MgSiO3 (C2/m) / DFT-PBEsol / energy of formation -2.73 eV per atom [experimental value: MgSiO3 (enstatite (orthorhombic), Pbca): formation enthalpy = -1545.6 kJ/mol (298.15 K)]
potassium yttrium titanium oxide (KYTiO4) (P4/nmm) / DFT-PBEsol / energy of formation -3.10 eV per atom
SiGe9 (R3m) / DFT-PBE / energy of formation 0.01 eV per atom
wurtzite AlP / DFT (r2SCAN) / energy of formation -0.74 eV per atom [experimental value: AlP (F-43m): formation enthalpy = -0.8525 eV/atom (298 K, relative to white phosphorus)]
NbWCN (R3m) / DFT (r2SCAN) (remark: doubtful: it includes the strain energy of another functional's geometry) / energy of formation -0.44 eV per atom
Mn6Ta7B2C6 (P6/m) / DFT-PBE / energy of formation -0.07 eV per atom
Mo2V2Ge3Si5 (Amm2) / revTPSS (remark: doubtful: it includes the strain energy of another functional's geometry) / energy of formation -0.49 eV per atom
BaSrTi2S6 (P-6m2) / MACE-MPA-0 (machine-learned potential) / energy of formation -1.59 eV per atom
vanadium tantalum titanium carbide (VTaTiC3) (P3m1) / SevenNet-l3i5 (machine-learned potential) / energy of formation -0.69 eV per atom
calcium gallium sulfide (CaGa2S4) (Cccm) / DFT-PBEsol / energy of formation -1.15 eV per atom
Fe2CoMn (P4/mmm) / DFT-PBE / energy of formation 0.04 eV per atom
scandium titanium selenide (Sc2Ti2Se7) (C2/m) / DFT-PBEsol / energy of formation -1.18 eV per atom
HfPtSi (F-43m) / SevenNet-l3i5 (machine-learned potential) / energy of formation -1.01 eV per atom
ZrHfGe2O8 (I-4m2) / DFT (LDA) / energy of formation -2.94 eV per atom
lead cadmium bromide (Pb2CdBr6) (P3m1) / DFT (r2SCAN) (remark: doubtful: it includes the strain energy of another functional's geometry) / energy of formation -1.16 eV per atom
InAlAsBi (R3m) / PBE+D3(BJ) / energy of formation -0.06 eV per atom